Simulation summary

We ran r²SCAN on Ga2AlAs3 in I-4m2 (-1.2% (001) biaxial strain) and found that its strain component in the direction normal to (001) is 1.069 %.
When Mg2Zn6SeSTe6 in Cm is calculated with SevenNet-l3i5 (machine-learned potential) (remark: without LO-TO splitting), the highest Γ-point phonon frequency is 289 cm⁻¹.
We ran GGA-PBEsol on Ca2MgTl4Al2 in P-1 (P-1 site ordering, fraction of unlike pairs = 33%) and found that its cell volume per atom is 24.8 Å³/atom.
We ran evGW0@r²SCAN on CaSO in Imm2 and found that its theoretical band-gap energy is 3.66 eV.
When Sr2SiO4 in I4/mmm is calculated with BEEF-vdW, the bulk elastic modulus is 121 GPa.
When PdAgCuS4 in Imma is calculated with GGA-PBEsol, the average DOS within approximately ±0.4 eV of the Fermi level is 0.526 states/eV per atom.
When Li2TlAsI6 in R-3 is calculated with MACE-MPA-0 (machine-learned potential), the bulk elastic modulus is 10 GPa.
When NbSn in R-3m is calculated with r²SCAN, the E_form is 0.12 eV/atom.
We ran BEEF-vdW on BePb3S4 in R-3m and found that its average DOS within approximately ±0.2 eV of the Fermi level is 0.030 states/eV per atom.
We ran MACE-MPA-0 (machine-learned potential) on IrAlO4 in I4_1md (-2% [110] uniaxial strain) and found that its cell volume per atom is 10.0 Å³/atom.
When TiRh3 in Pm-3m is calculated with HSE, the average Fermi velocity is 6.102 10⁵ m/s.
We ran HSE on SnSeO in P3_1 and found that its theoretical lowest direct bandgap is 2.353 eV and its hole effective mass (harmonic mean over directions) is 1.278 m0.
We ran HSE06+D3 on CaPS3 in R-3 and found that its cell volume per atom is 24.3 Å³/atom.
We ran HSE on W2ReTe4Se2 in P3m1 (remark: doubtful) and found that its net magnetic moment μ is 0.05 μB/atom.
We ran r²SCAN on Ca8Ir in Fm-3m (remark: doubtful) and found that its average DOS within approximately ±0.2 eV of the Fermi level is 0.691 states/eV per atom.
When Au7Al in Fm-3m is calculated with PET-OMat-S (machine-learned potential), the E_form is -0.11 eV/atom.